Computed values

When a B–B defect pair (BC–BSi) in 3C-silicon carbide (F$\bar{4}$3m, #216) (3C polytype, charge -1, spin 1/2, about C3v symmetry, nucleus: Si with 4 C at 1.89 to 1.90 Å, 4.66 Å from the atom with the most spin, mean of 3 alike) is calculated with PBEsol on HSE06 geometries (remark: the isotropic part lacks core polarization), the isotropic ²⁹Si hyperfine coupling a is -24.6 MHz and the axial ²⁹Si hyperfine coupling b (A∥ = a + 2b) is -3.69 MHz.